crystal  symmetry  system  method  margin from the conduction edge up to the lowest empty d level by G0W0 from HSE06 [eV]
CaCoF6  R-3  start: HSE06  spin-polarised G0W0@HSE06  0.00